* Au4BSi (space group C2/m): DFT-r2SCAN ⟨dNN⟩ (Au site, 10-fold coordination) 2.848 angstrom